Calculated properties

formula & symmetry & theory & remark & result \\
\hline
SrPd₂Si & Pmmn & r²SCAN & metallic, and in good metals electrons carry most of the heat & Pugh's ductility index (B/G) 3.51; longitudinal wave speed cL 3.88 km/s; sound velocity vT (shear mode) 1.76 km/s; average sound velocity 1.99 km/s; ΘD 214 K; minimum lattice thermal conductivity 0.54 W m-1 K-1 \\
GdInO3 & P63cm & HSE & - & computed minimum vertical gap between the valence and conduction bands 3.67 eV \\
SrCa₂Al₉ & R-3m & r²SCAN & - & resistivity–mean free path product along the worst axis 16.9 ×10⁻¹⁶ Ω m² \\
Rb₂CuMnSe₄ & Fddd & r2SCAN+rVV10 & - & on-site magnetic moment m_Cu -0.15 μB; on-site magnetic moment m_Mn 2.54 μB; on-site magnetic moment m_Se -0.09 μB \\
Cu₅ZnO₈ & F-43m & r²SCAN & - & mean atomic volume 10.0 Å³ per atom \\
Mg4PdSn2 & Cmmm & r²SCAN & - & density of states at the Fermi level with spin-orbit coupling 0.31 per eV per atom \\
Ti₄Ir₅In & P4/mmm & r²SCAN & - & colour parameter L* 75; a* value -2; CIELAB yellow-blue coordinate b* -4; C* (CIELAB color) 5 \\
TlScSnF₆ & P3 & r2SCAN shifted to the HSE06 gap & - & refractive index extrapolated to infinite wavelength 1.70; ε∞ 2.90; index of refraction at 589 nm 1.73; long-wavelength refractive-index anisotropy 0.051; birefringence at 589 nm 0.056; Abbe no. 33 \\
WNi₁₄Ge & P4/mmm & r²SCAN & - & magnetic moment per atom 0.00 μB/atom \\
CaSc₃Zn₄ & P4/mmm & r²SCAN & - & average interband ε₂ between 800 and 2500 nm 20 \\
PdSO₃ & P2₁/m & r2SCAN+rVV10 & - & E_hull 53 meV/atom; cohesive energy per atom 4.20 eV atom⁻¹; density 4.44 g/cm³ \\
ErCu3O2(SeO3)2Cl & Pmmn & r²SCAN & - & B0 98 GPa \\
BaGa2Te2S2 & Cccm & r2SCAN+rVV10 & - & c-axis hole effective mass 0.35 mₑ; a-axis hole effective mass 1.0 mₑ; b-axis hole effective mass 10 mₑ \\
ZrGe2O6 & C2/c & r²SCAN & - & elastic constant C11 139 GPa; elastic constant C12 69.5 GPa; elastic constant C13 39.9 GPa; elastic constant C22 151 GPa; elastic constant C23 54.8 GPa; elastic constant C33 155 GPa \\
MgGaN & P4/nmm & r²SCAN & - & electric field gradient Vzz at Mg 1.59 ×10²¹ V/m²; electric field gradient asymmetry η at the magnesium nucleus 0.00; magnitude of e²qQ/h at the Mg site 7.67 MHz; frequency of the uppermost Mg NQR line 2.30 MHz; electric field gradient Vzz at Ga -15.5 ×10²¹ V/m²; electric field gradient asymmetry η at the gallium nucleus 0.00 \\
ZnInCl3 & P1 & r2SCAN+rVV10 shifted to the HSE06 gap & - & refractive index n at 34° from [010] (λ = 589 nm) 2.02; refractive index at 40° from [001] at a wavelength of 589 nm 2.04; RI at 589 nm (vibration direction 27° from a) 2.06 \\